When KScTe2 (R-3m) is calculated with r2SCAN+rVV10, the calculated density is 4.41 g/cc, the energy above the lowest-energy combination of other phases is -85 meV atom⁻¹ and the E_coh is 4.02 eV atom⁻¹.
We ran PET-OMAD, anharmonic (SCPH), static frequency at 300 K (on a structure that the potential relaxed and DFT didn't) on Cs2NaBiO4 (I-4) (temperature: 300) and found that its static frequency of the lowest Γ-point optical phonon at 300 K from SCPH with a machine-learned potential is 38 cm^-1.
We ran DFT-r2SCAN on Sr2BiNbO6 (P2_1/c) and found that its electron density-of-states effective mass is 0.59 mₑ, its minimum directional electron effective mass is 0.46 mₑ, its heaviest principal electron mass is 0.86 mₑ, its vertical energy gap from the conduction band edge to the next band up is 0.17 eV, its hole density-of-states effective mass is 1.04 mₑ and its hole effective mass in the lightest direction is 0.44 mₑ.
When AgOsO3 (Fd-3m) is calculated with DFT-PBEsol, the net magnetization is 0.00 μB/atom.
When ZnC2 (P-3m1) (wavelength: 633, thickness: 10) is calculated with r2SCAN, from the optical spectrum, the Drude plasma frequency is 4.68 eV.
We ran DFT-r2SCAN on SrWO2N (Pmma) and found that its lowest plasma energy E_p over electric-field directions is 3.41 eV, its flat-surface solar absorptance is 51 %, its plasmonic quality factor −ε_1/ε_2 at 633 nm is 0.22 and its R(633 nm) is 54 %.
We ran DFT-r2SCAN on Nb2RuB2 (P4/mbm) and found that its heat of formation is -0.68 eV atom⁻¹.
When CaLa3H2 (R-3m) is calculated with isotropic Eliashberg theory in PBEsol, the superconducting transition temperature from isotropic Eliashberg theory is 5.3 K.
When WBe2 (Fd-3m) is calculated with DFT-PBEsol, the room-temperature resistivity is 11.8 uOhm cm.
When In2WN4 (Fd-3m) is calculated with DFT-r2SCAN, the net magnetization is 0.00 μB/atom.
We ran DFT-HSE06 on Sn5O2(PO4)2 (C2) and found that its calculated E_gap is 2.47 eV.
When WO3 (P2_1/c) is calculated with r2SCAN+rVV10, the net magnetization is 0.00 μB/atom.